DFT results

alpha-TeO2 [P41212], Ir substituting for Te, 6.25% Ir | r2SCAN | lattice parameter a: 4.841 angstrom | c: 7.464 angstrom | ⟨d_NN⟩ (dopant site, 4-fold coordination): 1.958 angstrom | relative variation of the volume per atom: -3.260 %